Computed values

According to r²SCAN+rVV10, MnCoPt$_{2}$Ni$_{2}$ intermetallic [P2/m, monoclinic] has a net magnetization of 1.34 Bohr magnetons per atom.

According to LDA, TiVRuSn intermetallic [F$\bar{4}$3m, cubic] has a net magnetization of 0.70 Bohr magnetons per atom.

At the PBEsol level, the (10-10) surface of Ta2Mn3Si [P63/mmc] (4.2 Å film) shows a net magnetization of 0.33 Bohr magnetons per atom.

At the HISS level, an ultrathin sheet of MnSbTe [P3m1, trigonal] (1 monolayer) shows a net magnetization of 1.01 Bohr magnetons per atom.

At the LDA (VWN) level, neodymium rhodium silicide (NdRhSi$_{3}$) [I4mm, tetragonal] shows a net magnetization of 0.66 Bohr magnetons per atom.

According to LDA, Co$_{3}$Ni intermetallic [Pmmn, orthorhombic] has a net magnetization of 1.41 Bohr magnetons per atom.

At the r²SCAN level, the (100) surface of MnAu2Ag6 [C2/m] (11.7 Å film) shows a net magnetization of 0.48 Bohr magnetons per atom.

At the PBEsol level, nickel platinum iodide (NiPt$_{2}$I$_{9}$) [P321, trigonal] shows a net magnetization of 0.08 Bohr magnetons per atom.

At the HSE06 level, Co8Al [I4/mmm] shows a net magnetization of 1.54 Bohr magnetons per atom.

At the HSE06 level, TiCoAl$_{2}$ intermetallic [R$\bar{3}$m, rhombohedral] shows a net magnetization of 0.61 Bohr magnetons per atom.

At the HSE06 level, the (100) facet of gadolinium palladium silicide (GdPd$_{2}$Si) [Pnma, orthorhombic] (t$_{film}$ = 3.7 Å) shows a net magnetization of 1.82 Bohr magnetons per atom.

At the HSE06 level, a thin (110)-oriented layer of PdNi$_{4}$ intermetallic (~8 Å thick ({210} of the parent cubic lattice), outermost Ni replaced by Pt) shows a net magnetization of 0.70 Bohr magnetons per atom.